[LAK on r2SCAN geometries] a-In-Ga-O (cation ratio In:Ga = 1:2), Ga atom (bonded to 5 O at 1.86 to 2.09 Å), undefected host, quenched structure no. 4 (remark: such values missed their lab check; a learned potential made the glass): quadrupole interaction constant C_Q of the ⁷¹Ga nucleus = 14.6 MHz
[r2SCAN+rVV10//rev-vdW-DF2] CH3NH2* → CH3NH* + H* on the Si-terminated Mo5Si3(110) surface (remark: the same calculation in rev-vdW-DF2 missed its lab check): energy barrier for the surface reaction from the adsorbed initial state = 0.84 eV, apparent activation energy relative to the gas-phase reactant = -0.34 eV
[DFT-r2SCAN] missing O atom with 2 H atoms added, near the boundary of amorphous Al2O3 on amorphous SiO2, d_int = 0.5 Å (in a-SiO2, from interface #1) (remark: one site in one model; a lower state of another sort isn't counted; the passivant doesn't stay bonded at the defect; includes a wider rearrangement of the stack; an unsure charge correction; not checked against measurements): E_b (positive = bound) vs. 2 isolated interstitial H atoms 4.3 Å into a-SiO2, E_F at the VBM of a-Al2O3 = 0.07 eV
[transition-state theory on HSE06-D3(BJ)//r2SCAN+rVV10] Si(100)-2×1 with the dangling bond of every dimer atom saturated by one Br, etch step (*Si)2SiBr2 + H2O(g) → (*Si)SiBr2(OH) + *SiH (H2O breaking the Si-Si back bond; once the site has reacted with 1 Br2), simulation box with 1.18 nm² in-plane area (remark: r2SCAN+rVV10 missed its lab check on barriers; includes the strain of a crowded layer; one ligand starts as a bridge to another atom; other bonds change too): log10 of the elementary-step rate per free surface site in s⁻¹ from the gas at p = 1 Torr and T = 25 °C = -6.0, log10 of the elementary-step rate per free surface site in s⁻¹ from the gas at p = 1 Torr and T = 250 °C = -3.0, log10 of the elementary-step rate per free surface site in s⁻¹ from the gas at p = 1 Torr and T = 600 °C = -1.3, decadic logarithm of the barrier-crossing rate constant in s⁻¹ from the adsorbed state at 25 °C = 0.6, decadic logarithm of the barrier-crossing rate constant in s⁻¹ from the adsorbed state at 250 °C = 4.6